{"formula": "Al2NP", "sg": "P3m1, #156", "xc": "BLYP", "remark": "without LO-TO splitting", "top zone-centre optical mode [cm-1]": 611}